Computed values

cubic Y₂O₃, Zn on the Y site (ZnY), charge -2, spin 1/2, on the Y site with 6 O at a mean 2.28 Å, about C1 symmetry, nucleus: Zn with 3 O at 2.00 to 2.07 Å, part of the defect and with the most spin / HSE06 hybrid DFT (remark: this charge is never the stable one) / ⁶⁷Zn quadrupolar coupling constant CQ: 26.9 MHz / nuclear quadrupole coupling asymmetry η: 0.33 / Voronoi spin population of the atom: 0.342 electrons / spin-up minus spin-down s occupation in the atom's PAW sphere: 0.069 electrons / integrated p spin density inside the atomic PAW sphere: 0.055 electrons / atomic d spin population ρd (PAW sphere): 0.015 electrons
baddeleyite-type HfO₂, O vacancy paired with Ba on the Hf site (VO–BaHf), charge +1, spin 1/2, on the O site with 3 Hf at a mean 2.08 Å, about C1 symmetry, nucleus: O with 2 Hf at 2.07 to 2.25 Å, 1 O at 2.31 Å and 1 Ba at 2.42 Å, with the most spin / DD-PBE0 on HSE06 geometries (remark: this charge is never the stable one) / isotropic part of the ¹⁷O hyperfine tensor: -55.7 MHz / A_dip(¹⁷O) (A∥ = A_iso + 2A_dip): -106 MHz / ¹⁷O quadrupole coupling constant: -11.9 MHz / Voronoi spin population of the atom: 0.680 electrons
Al(CH₃)₂Cl₂* → Al(CH₃)₂Cl* + Cl* step on a η2-CuAl(001) slab with Al/Cu termination, Miller indices referred to axes b < c < a / r²SCAN+rVV10//rev-vdW-DF2 (remark: this method puts whole depositions too far uphill) / reaction energy at infinite separation of the adsorbed species: -0.29 eV
dissociative electron attachment to gas-phase Co(CF₃)(CO)₃ forming CF₃⁻ and Co(CO)₃ / B2GP-PLYP-D3(BJ)//ωB97X-D3(BJ) (remark: not checked against measurements; the double hybrid and the other functionals disagree; a ground state's spin is unsure; spin-contaminated) / thermochemical onset at 0 K: 1.27 eV
NH2 adsorbed on AlN(0001), with OH on three in four of the top Al atoms and H2O on the rest, coverage 1.00 per nm², intact / rev-vdW-DF2//r²SCAN+rVV10 (remark: not checked against measurements; the slab has an unscreened polarization field; the surface is metastable, as it has a lower form) / E_slab+ads − E_slab − E_ads,free: -0.49 eV
Nb4N3 in I4/mmm, Re migration by the vacancy mechanism, on Nb's site, paired with a vacancy of Nb / r2SCAN meta-GGA / Bader charge of Re in the lowest-energy configuration: 0.56 e / local magnetic moment on Re in the most stable configuration: 0 μB / defect relaxation volume in the ground state: -6.8 Å³ / minimum Re-N distance in the ground state: 2.03 Å
amorphous In-Ga-Zn-O (In:Ga:Zn = 10:1:1), O atom (bonded to 3 In and 1 Ga at 1.85 to 2.40 Å), defect-free, quenched sample 6 / LAK on r²SCAN geometries (remark: such values missed their lab check; a learned potential made the glass) / nuclear quadrupole coupling constant C_Q of ¹⁷O: -2.61 MHz
the reaction MoO2* → MoO* + O* on Si-terminated Mo5Si3(110) / optB88-vdW//rev-vdW-DF2 (remark: the same calculation in rev-vdW-DF2 missed its lab check; the saddle has no imaginary mode on a rigid slab) / activation barrier relative to the adsorbed reactant: 0.32 eV
orthorhombic TiSi₂ in Fddd, #70, Ar hopping between interstitial positions, at rest Ar takes a site of Si and pushes that atom out, with a the shortest axis and c the longest, at the highest saddle for diffusion within the (010) plane, Ar next to 4 Ti and 6 Si, host Si displaced off the lattice sites / r2SCAN meta-GGA (remark: rough, from a coarse k-mesh) / relaxation volume ΔV_rel: 31.0 Å³
Ga dangling bond (backed by two As and one O) with Ge in place of the Ga near the interface of Al2O3 on cation-terminated In0.5Ga0.5As(001), 0.3 Å into the In0.5Ga0.5As from interface 2, the lower cation-terminated (001) face of In0.5Ga0.5As against Al2O3 / r2SCAN meta-GGA (remark: one site in one model; not checked against measurements) / passivation reaction energy (negative if exothermic) exchanging atoms with Ge and α-Ga (Fermi level at mid-gap of In0.5Ga0.5As): 0.91 eV
reaction Al(CH3CH(CH2)CH3)2(iPr-amd)* → Al(CH3CH(CH2)CH3)(iPr-amd)* + CH3CH(CH2)CH3* on Al-terminated Ni2Al3(10-11), iPr-amd: N,N'-diisopropylacetamidinate / RPBE//rev-vdW-DF2 (remark: this method puts whole depositions too far uphill) / reaction energy at infinite separation of the adsorbed species: -1.36 eV
Ta grain-boundary diffusion in the (10-12)[1-210] symmetric tilt GB of HCP Ru / DFT (PBEsol) (remark: the same calculation in r2SCAN missed its lab check) / segregation energy from the Ru lattice interior, most stable bulk site as reference (negative = stable segregation): -0.56 eV
amorphous In-Ga-Zn oxide (In:Ga:Zn = 1:1:2), O atom (bonded to 1 Ga and 3 Zn; 3.53 Å from the defect) at interstitial H (charge +1; as a hydroxyl; nearest metals Ga at 2.5 Å, In at 2.6 Å, In at 2.7 Å, Ga at 2.9 Å and Zn at 3.0 Å) / LAK on r²SCAN geometries (remark: such values missed their lab check; a learned potential made the glass; the sign means little, as η is near 1) / nuclear quadrupole coupling constant C_Q of ¹⁷O: 3.39 MHz
amorphous form of InGaZnO₄, O atom (bonded to 2 In, 1 Ga and 1 Zn; 3.11 Å from the defect) at an O vacancy with one H 2.3 Å away (charge -1; as H on metal; the missing O was bonded to 3 In and 1 Ga; the metals nearest to the vacant site are In at 1.9 Å, In at 1.9 Å, Ga at 2.1 Å, In at 2.6 Å and Ga at 3.6 Å) / r2SCAN meta-GGA (remark: such values missed their lab check; a learned potential made the glass; it may ionize in a larger cell; metals trap two of the electrons, and in HSE06 such forms are almost never as stable as charge +1; the sign means little, as η is near 1) / nuclear quadrupole coupling constant C_Q of ¹⁷O: -1.02 MHz / asymmetry parameter of the nuclear quadrupole interaction: 1
amorphous In-Zn oxide (In:Zn = 1:3), In atom (bonded to 6 O; 3.49 Å from the defect) at interstitial H (charge -1; as H on metal; nearest metals Zn at 1.7 Å, Zn at 1.8 Å, Zn at 2.4 Å, Zn at 3.0 Å and Zn at 3.3 Å) / r2SCAN meta-GGA (remark: not checked against measurements; a learned potential made the glass; it may ionize in a larger cell; usually not the lowest form at this charge; without the cell's charged background, about 0.2 eV higher per unit of positive charge; with the core hole its sign may differ) / initial-state chemical shift of the In 1s binding energy from its mean in the defect-free film: -0.04 eV / initial-state In 1s core-level binding energy shift relative to the same atom in the defect-free structure: -0.03 eV
an α-In2Se3-type monolayer of GaInSe3 (Se-Ga-Se-In-Se from the bottom), the polar form is the one with its fourfold metal below, in a form with the polarity reversed, on its own relaxed lattice / DFT-LDA (remark: not checked against measurements) / energy relative to the polar form: 347.44 meV per 5-atom cell